DFT results

When interstitial F next to interstitial H in bixbyite In2O3 in Ia-3 (charge 0, C1 symmetry, local vibrational mode: the 6th highest of 6, mostly of atoms other than the defect's H and F) is calculated with DFT (r2SCAN) (remark: its lab check passed, but had no case like this; may lie within the host's longitudinal optical band), the harmonic frequency is 635 cm-1.
When Ni substituting for Si (Ni<sub>Si</sub>) in zinc-blende SiGe (alloy with ordered site occupancy, spin-only moment 1 μ_B at charge state +1, 2 μ_B at charge state 0) is calculated with hybrid DFT (HSE06) (remark: the same atoms are lower as another defect; the spin is unsure; from an extrapolated curve; such barriers missed their lab check, and real ones can be far lower), the height of the crossing point above the initial-state minimum in the configuration coordinate diagram, hole capture at q = 0 is 0.00 eV and the Marcus barrier for hole capture in charge state 0 is 0.00 eV.
We ran LAK on SrPb in Cmcm (r2SCAN structure, axes c < a < b) and found that its mean Fermi velocity v<sub>F</sub> is 6.10 ×10⁵ m/s.
We ran r2SCAN+rVV10 on wurtzite AlN with Zn on 16.7% of the cation sites and Si on 16.7% of the cation sites ((0001) film at -3% biaxial strain, one quasi-random Al32Zn8Si8N48 cell) (remark: this method missed its lab check) and found that its electromechanical coupling coefficient k_t² is 1.4 %.